We ran r2SCAN on Sc2Pt5Al intermetallic (Pbam) and found that its reflectance (450 nm) is 56 %, its reflectance (550 nm) is 60 %, its reflectance (633 nm) is 58 % and its reflectance (650 nm) is 58 %.